Simulation summary

[HSE06] potassium bismuth oxide KBiO2 (space group C2/c): calculated smallest direct gap = 2.72 eV